Simulation summary

Formula & Space group & System & Functional & Result \\
\hline
LiWO$_{3}$ & Pm$\bar{3}$m, cubic & - & LDA & E$_{form}$ -2.4 eV atom⁻¹ \\
ordered Sc$_{0.5}$In$_{0.5}$N & R$\bar{3}$m, rhombohedral & +1.6% biaxial strain in the (0001) plane & r2SCAN & calculated energy gap 2.3 eV \\